Computed values

[r2SCAN+rVV10] clean (2×2)-reconstructed GaN(0001) with gallium adatoms, reaction CH4(g) → CH3* + H* (dissociative adsorption; CH3 goes to the Ga rest atom and H to the Ga adatom) at an adatom and the nearest rest atom (bare Ga and bare Ga), 1.05 nm² surface cell: C-Ga distance at the transition state (a bond that the reaction forms) = 2.11 Å, H-Ga distance at the transition state (a bond that the reaction forms) = 2.05 Å, C-H distance at the transition state (a bond that the reaction breaks) = 1.52 Å, lower bound on the transition state's imaginary frequency = 1239 cm-1